* beta-MoSi<sub>2</sub>, interstitial argon atom: DD-RSH-CAM (remark: this charge state isn't settled) nearest-neighbour distance d<sub>NN</sub> of Ar (neighbour: Mo), charge +2 2.21 Å, nearest-neighbour distance d<sub>NN</sub> of Ar (neighbour: Si), charge 0 2.25 Å, nearest-neighbour distance d<sub>NN</sub> of Ar (neighbour: Si), charge -2 2.32 Å